Simulation summary

At the r2SCAN+rVV10 level, Ga2Te2Se in Cc shows a mean Bader charge (Ga) of 0.80 e, a mean Bader charge (Te) of -0.45 e and a mean Bader charge (Se) of -0.71 e. At the r²SCAN level, NbFe4Ga in F-43m shows a mean Bader charge (Nb) of 0.98 e, a mean Bader charge (Fe) of -0.24 e and a mean Bader charge (Ga) of 0.00 e. At the r²SCAN level, La2RuZn2 in C2/m shows a mean Bader charge (La) of 1.23 e, a mean Bader charge (Ru) of -1.29 e and a mean Bader charge (Zn) of -0.59 e. According to r2SCAN+U, TlMnAlF6 in Imma has a mean Bader charge (Tl) of 0.92 e, a mean Bader charge (Mn) of 1.66 e, a mean Bader charge (Al) of 2.64 e and a mean Bader charge (F) of -0.87 e. According to r2SCAN+rVV10, TaNi2Te2 in Pnma has a mean Bader charge (Ni) of -0.46 e, a mean Bader charge (Ta) of 1.42 e and a mean Bader charge (Te) of -0.25 e. According to r2SCAN+rVV10, C16H10N4 in P-1 has a mean Bader charge (C) of 0.25 e, a mean Bader charge (H) of 0.14 e and a mean Bader charge (N) of -1.35 e. According to r²SCAN, Cs2PdF6 in Fm-3m has a mean Bader charge (Cs) of 0.94 e, a mean Bader charge (Pd) of 1.86 e and a mean Bader charge (F) of -0.62 e. At the r²SCAN level, Hf3Ni2Ge3 in Cmcm shows a mean Bader charge (Hf) of 1.47 e, a mean Bader charge (Ni) of -0.66 e and a mean Bader charge (Ge) of -1.03 e.